DFT results

| Compound | Case | Functional | Remark | Result |
|---|---|---|---|---|
| gallium zinc oxide (amorphous, 1 Ga per 1 Zn) | O atom (bonded to 2 Ga and 1 Zn; 3.10 Å from the defect) (the higher in coupling of 2 such) at an O vacancy (charge 0; the missing O was bonded to 1 Ga and 3 Zn; nearest metals Zn at 1.4 Å, Zn at 1.8 Å, Zn at 2.1 Å, Ga at 2.2 Å and Ga at 3.5 Å) | HSE06 on r²SCAN geometries | such values missed their lab check; a learned potential made the glass | NQCC C_Q for ¹⁷O 5.60 MHz |
| InGaZnO₄ (amorphous, quench rate = 3 K/ps) | O atom (bonded to 1 In and 3 Zn; 3.12 Å from the defect) at an O vacancy holding two H (charge 0; as two H on metals; the missing O was bonded to 2 In and 2 Zn; nearest metals In at 2.0 Å, Zn at 2.0 Å, Zn at 2.2 Å, In at 2.7 Å and Ga at 3.3 Å) | r2SCAN | such values missed their lab check; a learned potential made the glass; the sign means little, as η is near 1 | NQCC C_Q for ¹⁷O -2.53 MHz; asymmetry parameter η of the electric field gradient tensor 0.98 |